r²SCAN predicts that an interstitial H atom (H<sub>i</sub>) in ZrSiO<sub>4</sub> (zirconium silicate) (space group I4<sub>1</sub>/amd, no. 141) (C2h, q = -1) has a mean H–Si distance (defect H to 2 Si neighbours) of 1.613 Å and a total spin magnetic moment of 0 μ_B.